1. Ti3Nb2C4 (space group C2/m): r²SCAN r2SCAN electron-phonon resistivity at 300 K in the lowest-resistivity direction, including any SOC correction 23.39 uOhm cm